According to DFT-r2SCAN, Ag₂Ca₄Sn (R-3m) has an electric field gradient (EFG) Vzz at silver nuclei of -1.46 ×10²¹ V/m², an electric field gradient asymmetry η at the silver nucleus of 0.00, an electric field gradient (EFG) Vzz at tin nuclei of -0.63 ×10²¹ V/m² and an electric field gradient asymmetry η at the tin nucleus of 0.00.